HoCu₄Al₈ (I4/mmm) was studied in r2SCAN, where its energy of formation equals -0.3 eV per atom.

Within r2SCAN, Sr4PI5 (C2/m) is found to have an energy of formation of -1.9 eV per atom.